Calculated properties

| formula | space group | case | method | remark | result |
|---|---|---|---|---|---|
| FeAlO3 | C2/m, monoclinic | - | r2SCAN+U | - | B0 176 GPa |
| GaRuNbO6 | P-1, triclinic | - | r2SCAN | - | average volume per atom 10.6 Å^3/atom |
| Pd2TiO6 | Cmmm, orthorhombic | (100) surface | r2SCAN | - | electron work function 7.17 eV |
| TaMoSe4 | P-1, triclinic | - | r2SCAN+rVV10 | - | density 7.37 g/cc; cohesive energy 4.98 eV/atom; density of states at the Fermi level 0.134 per eV per atom |
| YHfGe2N5 | P21/m | - | r2SCAN | - | density 6.80 g/cc; E_compound − E_competing phases 88 meV per atom; cohesive energy 5.61 eV/atom |
| Ba2GeSiP4 | C2/c | - | r2SCAN | - | theoretical lowest direct bandgap 1.04 eV |
| Li8LuScTi4Te13 | P3m1 | - | r2SCAN | the magnetic order is undecided | magnetic moment per atom 0.15 μB per atom |
| NiCr2ZrO6 | R-3, rhombohedral | - | r2SCAN+U | - | average volume per atom 10.6 Å^3/atom |